Calculated properties

At the PBE0-D3(BJ) level, gaseous Bi(OiPr)3 shows a distance from the central Bi to the ligand O atom of 2.052 Å, an IAO partial charge of the central Bi atom of 1.46 e and a net Bader charge on the Bi center of 1.81 e.
At the PBE0-D3(BJ) level, gaseous Bi(OH)2 shows a distance from the central Bi to the ligand O atom of 2.065 Å, an IAO partial charge of the central Bi atom of 0.97 e and a net Bader charge on the Bi center of 1.19 e.
According to ωB97X-D3(BJ), gaseous Bi(OH)⁻ (doublet, anion of: hydroxobismuth) has a d(Bi–O) of 2.164 Å.